crystal  system  functional  remark  result
gas-phase reaction AlH2(NEtMe) → AlH + HNEtMe  -  CCSD(T)//PBE0-D3(BJ)  not checked against measurements  reaction enthalpy at 298 K 208.8 kJ/mol
the gas-phase reaction Al(N(CH3)2)2Cl → Al(N(CH3)2)Cl + N(CH3)2  -  PBE0-D3(BJ)  not checked against measurements  reaction enthalpy at 298 K 357.7 kJ/mol; reaction entropy at 298 K and 1 bar 193 J/(mol K)
gas-phase reaction MoOBr4 → MoOBr3 + Br  -  r2SCAN+rVV10//PBE0-D3(BJ)  not checked against measurements  reaction enthalpy at 298 K 165.3 kJ/mol
gas-phase reaction Al(N(CH3)2)(CH3)2 → Al(CH3N)(CH3)2 + CH3  -  ωB97M(2)//PBE0-D3(BJ)  not checked against measurements  reaction enthalpy at 298 K 372.7 kJ/mol
the gas-phase reaction WO2(OtBu)2 → WO2(OH)(OtBu) + Me2C=CH2  -  PBE0-D3(BJ)  not checked against measurements  reaction enthalpy at 298 K 83.5 kJ/mol; reaction entropy at 298 K and 1 bar 197 J/(mol K)
gas-phase reaction Ta(N(CH3)2)5 → Ta(CH3NCH2)(N(CH3)2)3 + HN(CH3)2  -  PBE0-D3(BJ)  not checked against measurements  reaction enthalpy at 298 K 92.1 kJ/mol; reaction entropy at 298 K and 1 bar 204 J/(mol K)
the gas-phase oxidative addition Ru(tmm)(CO)2 + Si2H6 → Ru(SiH3)2(tmm)(CO)2  tmm: trimethylenemethane  r2SCAN-D4//ωB97X-D3(BJ)  the same calculation in ωB97M-V missed its lab check on transition metals' reaction enthalpies; the bond is only partly broken in the product  reaction enthalpy at 298 K -126.3 kJ/mol
gas-phase reaction In(OtBu)3 + NH3 → In(NH2)(OtBu)2 + tBuOH  -  ωB97M(2)//PBE0-D3(BJ)  not checked against measurements  reaction enthalpy at 298 K 30.5 kJ/mol
gas-phase reaction AsH2(OSiMe3) → AsH + SiMe3(OH)  -  r2SCAN-D4//PBE0-D3(BJ)  not checked against measurements  reaction enthalpy at 298 K 132.5 kJ/mol
the gas-phase silylation VOCl3 + SiH4 → VO(SiH3)Cl2 + HCl  -  PBE0-D3(BJ)//ωB97X-D3(BJ)  not checked against measurements; a species has a lower, rearranged form  reaction enthalpy at 298 K 98.4 kJ/mol
gas-phase reaction Zr(NHtBu)(OMe)3 → Zr(NH2)(OMe)3 + Me2C=CH2  -  PBE0-D3(BJ)  not checked against measurements  reaction enthalpy at 298 K 76.3 kJ/mol; reaction entropy at 298 K and 1 bar 192 J/(mol K)
ligand-exchange pathway from Ga(CH3)3 + AlH(CH3)2 to GaH(CH3)2 + Al(CH3)3 in the gas phase  -  CCSD(T)//ωB97X-D3(BJ)  not checked against measurements  reaction enthalpy at 298 K -7.4 kJ/mol
gas-phase addition pathway from MoO2Br2 + H2O to MoO(OH)2Br2  -  PW6B95-D3(BJ)//ωB97X-D3(BJ)  not checked against measurements  reaction enthalpy at 298 K 3.3 kJ/mol
gas-phase reaction Mg(OMe)2 + H2O → Mg(OH)(OMe) + MeOH  -  r2SCAN-D4//PBE0-D3(BJ)  not checked against measurements  reaction enthalpy at 298 K 0.4 kJ/mol
gas-phase reaction AlH3(N(CH3)3) → AlH2(N(CH3)3) + H  -  RPBE//PBE0-D3(BJ)  not checked against measurements  reaction enthalpy at 298 K 337.2 kJ/mol
gas-phase reaction CH2NH → CHNH + H  -  r2SCAN-D4//PBE0-D3(BJ)  not checked against measurements  reaction enthalpy at 298 K 381.4 kJ/mol
gas-phase reaction Bi(NMe2)3 + HF → BiF(NMe2)2 + HNMe2  -  PBE0-D3(BJ)  not checked against measurements  reaction enthalpy at 298 K -65.6 kJ/mol; reaction entropy at 298 K and 1 bar 44 J/(mol K)
gas-phase silylation reaction Ga(C2H5)3 + SiH4 → Ga(C2H5)2(SiH3) + C2H6  -  PBE0-D3(BJ)//ωB97X-D3(BJ)  not checked against measurements  reaction enthalpy at 298 K -41.5 kJ/mol
gas-phase reaction CH3CH2CCH → CH2CCH + CH3  -  ωB97M(2)//PBE0-D3(BJ)  -  reaction enthalpy at 298 K 337.4 kJ/mol
gas-phase reaction Al(CH3CH(CH2)CH3)2(EtCp) → Al(cyclo[C(CH2)CHCHCHCH])(CH3CH(CH2)CH3)2 + CH3  -  optB88-vdW//PBE0-D3(BJ)  not checked against measurements  reaction enthalpy at 298 K 285.8 kJ/mol
gas-phase ligand exchange Pt(MeCp)(CH3)3 + SiH2Cl2 → Pt(MeCp)(CH3)2Cl + SiH2ClCH3  -  PW6B95-D3(BJ)//ωB97X-D3(BJ)  not checked against measurements  reaction enthalpy at 298 K 9.8 kJ/mol
gas-phase reaction RhCl(cod) + SiH4 → RhH(cod) + SiH3Cl  cod: 1,5-cyclooctadiene  r2SCAN-D4//PBE0-D3(BJ)  not checked against measurements  reaction enthalpy at 298 K 56.5 kJ/mol
gas-phase reaction Si3H8 + HF → SiH(SiH3)2F + H2  -  r2SCAN-D4//PBE0-D3(BJ)  -  reaction enthalpy at 298 K -100.4 kJ/mol
the gas-phase reaction Al(C2H5)2(CH3) → AlH(C2H5)(CH3) + C2H4  -  PBE0-D3(BJ)  the same calculation in ωB97M-V missed its lab check  reaction enthalpy at 298 K 133.9 kJ/mol; reaction entropy at 298 K and 1 bar 156 J/(mol K)